Computed values

When an O atom (neighbours Zn at 1.94 Å (which has 4 O), Zn at 1.94 Å (3 O), Zn at 1.99 Å (4 O), In at 2.13 Å (5 O); 3.09 Å from the defect) at an O vacancy holding one H (charge -1; as H on metal; the missing O was bonded to 1 In and 3 Zn; nearest metals Zn at 1.5 Å, Zn at 1.8 Å, In at 2.0 Å, Zn at 2.5 Å and Zn at 3.1 Å) in amorphous InZnO_x (In/Zn = 1/3) is calculated with HSE06 ΔSCF on r2SCAN geometries (remark: not checked against measurements; a learned potential made the glass; it may ionize in a larger cell; metals trap two of the electrons, and in HSE06 such forms are almost never as stable as charge +1; without the cell's charged background, about 0.2 eV higher per unit of positive charge), the O 1s core-level binding energy shift relative to the O average in the defect-free film is 0.81 eV.

When the reaction RuO3(OH)* + H2 → RuHO2(OH)2* on Cu2O(100) with 5.6 bridging OH per nm² (a model of copper's native oxide), carrying the product of O-H* + RuO4 → O-RuO3(OH)* (surface cell area 1.43 nm², p = 10 Pa) is calculated with transition-state theory on r2SCAN+rVV10 (remark: not checked against measurements; a spin crossing wasn't calculated; its electronic state is in doubt; the precursor's own reaction is doubtful; the product can fall back, so it assumes a further step that takes 1 s; with estimated vibrations), the common logarithm of the net per-site reaction rate in s⁻¹ at 150 °C, competition from other reactions ignored is -12.2, the common logarithm of the net per-site reaction rate in s⁻¹ at 250 °C, competition from other reactions ignored is -9.5, the common logarithm of the net per-site reaction rate in s⁻¹ at 350 °C, competition from other reactions ignored is -9.1 and the common logarithm of the net per-site reaction rate in s⁻¹ at 450 °C, competition from other reactions ignored is -9.1.